Calculated properties

## tantalum vanadium nitride (Ta₅VN₆) (No. 174)
PBEsol results
bulk modulus B: 318 GPa

## CdInGaSe₂Te₂ (No. 5)
PBEsol results
remark: without LO-TO splitting
ω_max(Γ): 235 cm⁻¹

## AuCu I, uniaxial ε_[001] = -2.4%, ε_⊥ = 0
N12 results
remark: doubtful: the k-mesh, or the interpolation on it, may be too coarse
ΔE vs. the undeformed cell: 6.043 meV per atom
uniaxial stress (tension positive): -4.239 GPa

## wurtzite BeS, P = 3 GPa
AM05 results
calculated bandgap energy: 3.41 eV
observed: BeS (F-43m) at ambient pressure: band gap 5.5 eV

## ordered BaS₀.₅Te₀.₅ (No. 160)
HSE06 results
calculated direct band gap: 3.252 eV

## NbV2N (C2/m)
r²SCAN results
electron-phonon interaction constant lambda: 0.361
electron mean free path λ (300 K): 5.861 nm

## magnesium zinc telluride (Mg₅ZnTe₆) (No. 162), +2% axial strain in the [0001] direction
PBEsol+SOC results
ΔE vs. the undeformed cell: 2.362 meV per atom
uniaxial stress (tension positive): 1.441 GPa

## ScZrCuZn (P4mm)
PBEsol+SOC results
net magnetization: 0.12 μ_B/atom

## Ir-Ni-Sn compound IrNiSn₄ (No. 166)
PET-OMat-S (machine-learned potential) results
E_form: -0.23 eV per atom

## zirconium titanium vanadium sulfide (ZrTiVS₆) (No. 156)
MGGAC results
electronic density of states near the Fermi level (within about 0.2 eV): 0.211 states/eV per atom
spin polarisation near the Fermi level: 92.32 %
largest local magnetic moment (spin contribution): 1.311 μ_B

## hexagonal HfB₂, +1.5% axial strain in the [112̄0] direction
PBEsol results
calculated bandgap energy: 0.00 eV
observed: unstrained HfB2 (P6/mmm): band gap 0 eV (a metal, no gap)

## AlB2-type BaGa₂ (No. 191)
r2SCAN+D3(BJ) results
electronic density of states near the Fermi level (within about 0.4 eV): 0.537 states/eV per atom